First-principles data

- ZnGa₁₄Sn (space group P4/mmm, No. 123): r²SCAN mean Bader atomic volume of zinc 16.6 Å3, mean Bader atomic volume of gallium 18.2 Å3, mean Bader atomic volume of tin 22.3 Å3
- CrP₂O₇ (space group C2/c, No. 15): r2SCAN+U formation enthalpy -2.3 eV atom⁻¹